Simulation summary

| Compound | Space group | Case | Theory | Calculated electronic band gap [eV] |
|---|---|---|---|---|
| Zr2InB | P63/mmc | +4.5% shear strain between [11-20] and [1-100] | DFT (PBEsol) | 0.0 |
| BaZn2F6 | P-3m1 | - | DFT (PBEsol) | 3.6 |